transition-state theory on r2SCAN+rVV10 run on clean (0001) surface of ruthenium, (cyclopentadienyl)tris(dimethylamido)hafnium adsorbed on a full inhibitor layer of bis(dimethylamino)dimethylsilane (bound by SiMe2(NMe2)2 → SiC6H17N2* + ½ H2; 1.9 per nm²), less one molecule per cell,, surface cell area 1.57 nm², p = 10 Pa (remark: not checked against measurements; with estimated vibrations) finished: common logarithm of the fraction of sites occupied by the intact molecule at equilibrium at 250 °C, disregarding reactions = -1.5
transition-state theory on r2SCAN+rVV10 run on a-Si3N4 surface at coverages of 4.3 nm⁻² for F and 4.3 nm⁻² for NH, butanethiol adsorbed, surface cell area 1.16 nm², p = 10 Pa (remark: not checked against measurements; one patch of a glass that a learned potential made; the slab has a lower form) finished: common logarithm of the fraction of sites occupied by the intact molecule at equilibrium at 250 °C, disregarding reactions = -6.7
transition-state theory on optB88-vdW//r2SCAN+rVV10 run on OH-terminated amorphous Ta2O5 (4.7 OH nm⁻²), 3-hexyne adsorbed, surface cell area 1.27 nm², p = 10 Pa (remark: not checked against measurements; one patch of a glass that a learned potential made; the slab has a lower form) finished: common logarithm of the fraction of sites occupied by the intact molecule at equilibrium at 250 °C, disregarding reactions = -3.2
transition-state theory on r2SCAN+rVV10 run on clean (111) surface of copper, RuO4 adsorbed on a full inhibitor layer of butylamine (bound by BuNH2 → C4H10N* + ½ H2; 6.1 per nm²), less one molecule per cell,, surface cell area 1.48 nm², p = 10 Pa (remark: not checked against measurements; with estimated vibrations) finished: common logarithm of the fraction of sites occupied by the intact molecule at equilibrium at 250 °C, disregarding reactions = 0.0
transition-state theory on HSE06-D3(BJ)//r2SCAN+rVV10 run on OH-terminated amorphous SiO2 (4.1 OH nm⁻²), SiH4 adsorbed, surface cell area 1.45 nm², p = 10 Pa (remark: not checked against measurements; one patch of a glass that a learned potential made; the slab has a lower form) finished: common logarithm of the fraction of sites occupied by the intact molecule at equilibrium at 250 °C, disregarding reactions = -6.7
transition-state theory on r2SCAN+rVV10 run on clean (110) surface of tungsten, tetrakis(dimethylamido)molybdenum adsorbed on a full inhibitor layer of (dimethylamino)trimethylsilane (bound by SiMe3(NMe2) → SiC5H14N* + ½ H2; 2.0 per nm²), less one molecule per cell,, surface cell area 1.48 nm², p = 10 Pa (remark: not checked against measurements; with estimated vibrations) finished: common logarithm of the fraction of sites occupied by the intact molecule at equilibrium at 250 °C, disregarding reactions = 0.0
transition-state theory on rev-vdW-DF2//r2SCAN+rVV10 run on amorphous HfO2 with 6.7 OH per nm², tetrakis(dimethylamido)hafnium adsorbed on a full inhibitor layer of hexafluoroacetylacetone (enol) (bound by Hhfac + OH* → C5HO2F6* + H2O; 2.5 per nm²), 1.19 nm² cell, gas at 10 Pa (remark: not checked against measurements; one patch of a glass that a learned potential made; with estimated vibrations) finished: common logarithm of the fraction of sites occupied by the intact molecule at equilibrium at 250 °C, disregarding reactions = -10.8
transition-state theory on optB88-vdW//r2SCAN+rVV10 run on OH-terminated amorphous Al2O3 (7.2 OH nm⁻²), MoCl5 adsorbed on a full inhibitor layer of bis(dimethylamino)dimethylsilane (bound by SiMe2(NMe2)2 + H* → SiC4H12N* + C2H7N; 1.8 per nm²), less one molecule per cell,, surface cell area 1.11 nm², p = 10 Pa (remark: not checked against measurements; one patch of a glass that a learned potential made; the slab has a lower form; with estimated vibrations) finished: common logarithm of the fraction of sites occupied by the intact molecule at equilibrium at 400 °C, disregarding reactions = -0.8
transition-state theory on optB88-vdW//r2SCAN+rVV10 run on O-terminated TiN(111) with 1 ML O on the sites of the next N layer and H on 1/3 of the O atoms, (ethylcyclopentadienyl)(pyrrolyl)ruthenium adsorbed, surface cell area 0.93 nm², p = 10 Pa (remark: not checked against measurements) finished: common logarithm of the fraction of sites occupied by the intact molecule at equilibrium at 250 °C, disregarding reactions = -1.1
transition-state theory on rev-vdW-DF2//r2SCAN+rVV10 run on Si(100)-2×1:H, with a single H on every dimer atom, aniline adsorbed, surface cell area 1.18 nm², p = 10 Pa (remark: not checked against measurements) finished: common logarithm of the fraction of sites occupied by the intact molecule at equilibrium at 250 °C, disregarding reactions = -9.2
transition-state theory on rev-vdW-DF2//r2SCAN+rVV10 run on bare Mo(110), 1,2,4-triazole adsorbed, 1.12 nm² cell, gas at 10 Pa (remark: this method missed its lab check on desorption) finished: common logarithm of the fraction of sites occupied by the intact molecule at equilibrium at 250 °C, disregarding reactions = 0.0